Calculated properties

SOGGA run on VRuPtAu (space group Pmmm) finished: electronic DOS in a window of about ±0.2 eV centered on the Fermi energy = 0.984 states/eV per atom, mean Fermi velocity ⟨v_F⟩ = 2.741 10⁵ m/s, spin polarisation of the electronic states near the Fermi level = 47.79 %, largest local spin magnetic moment μ_spin = 0.815 μ_B